With ωB97M-V//ωB97X-D3(BJ), we obtain for the gas-phase dissociation SnCl3(StBu)⁺ → SnCl3 + StBu⁺ (rearranged) (remark: not checked against measurements) an energy of dissociation at 0 K of 0.05 eV. With ωB97M-V//ωB97X-D3(BJ), we obtain for the gas-phase dissociation dmamp⁺ (rearranged) → (CH3)2NCH2C(O)CH3⁺ + CH3 (parent molecule: 1-dimethylamino-2-methyl-2-propoxyl radical) (remark: not checked against measurements) an energy of dissociation at 0 K of 3.16 eV.